Simulation summary

* ordered Ba₀.₂₅Sr₀.₆₂₅Ca₀.₁₂₅ in Pbam: r2SCAN meta-GGA energy above hull 6 meV/atom, cohesive energy 1.90 eV/atom, density 2.73 g/cm³
* KBaSeBr in P4/mmm: r2SCAN+rVV10 electron density of states mass 0.64 m_e, effective density of conduction states at 300 K 1.3e+19 per cm³, distance to the next conduction band 0.46 eV, hole mass 0.76 m_e, hole density of states mass 2.5 m_e, effective density of valence states at 300 K 1e+20 per cm³
* Sr₆P₃O₂ in I4/mmm: r2SCAN+rVV10 mean Bader charge (Sr) 1.45 e, mean Bader charge (P) -1.88 e, mean Bader charge (O) -1.51 e
* Fe2B in Fddd: r2SCAN meta-GGA plasma frequency 3.70 eV, rms Fermi velocity 2.96 ×10⁵ m/s, resistivity times mean free path 13.1 ×10⁻¹⁶ Ω m², lowest plasma frequency 3.37 eV, highest plasma frequency 3.91 eV, resistivity times mean free path along best axis 11.5 ×10⁻¹⁶ Ω m²